Formula & Space group & Functional & Result \\
\hline
LiAg2PuO4 & P2/m & r²SCAN+U & calculated band gap 1.4 eV \\
TlSn2Br6 & C2/m & r²SCAN+rVV10 & Tl 6s PDOS at E_F (states/eV/Tl atom) 0.004; Tl 6p PDOS at E_F (states/eV/Tl atom) 0.008; Sn 5s PDOS at E_F (states/eV/Sn atom) 0.19; Sn 5p PDOS at E_F (states/eV/Sn atom) 0.080; Br 4p PDOS at E_F (states/eV/Br atom) 0.10 \\